* the reaction AlI3* → AlI2* + I* on Al-terminated Al3Ti(110) precovered with 10.0 Cl per nm², 1.4 nm² cell: optB88-vdW//rev-vdW-DF2 (remark: the same calculation in rev-vdW-DF2 missed its lab check on clean surfaces' barriers; the surface itself rearranges; the layer has a lower arrangement that the search missed; may include a further rebuilding of the surface) activation barrier from the adsorbed reactant 1.34 eV
* surface-hydroxylated m-HfO2(001) (7.6 OH_br/nm²), surface Hf atom (bonded to 6 O, and to N of the adsorbate; 1.1 Å below the adsorbate-free surface's top heavy atom) beside intact adsorbed pyridine, at a coverage of 0.95/nm²: HSE06 ΔSCF on r2SCAN+rVV10 geometries (remark: its lab check passed, but had no case like this; less sure for a transition metal in a compound) core-level Hf 4f7/2 binding-energy shift (relative to the substrate's own line) -0.07 eV
* adsorbed H2 on RhAl(110) (mixed Al/Rh termination, N(CH3)2 precoverage 3.0 nm⁻²), simulation cell of 1.01 nm² in the surface plane: rev-vdW-DF2 (remark: this method missed its lab check on clean surfaces; it may split as it lands) adsorption energy (negative if bound) -0.30 eV, change in adsorption energy from the clean surface (positive if weaker) 0.22 eV
* transition state of the gas-phase ligand exchange Ir(EtCp)(CO)2 + AlH3 → IrH(CO)2 + AlH2(EtCp), singlet PES, step 1/2: ωB97X-D3(BJ) Al-C distance (bond that the reaction forms) 2.34 Å, Al-C Mayer bond order (bond that the reaction forms) 0.43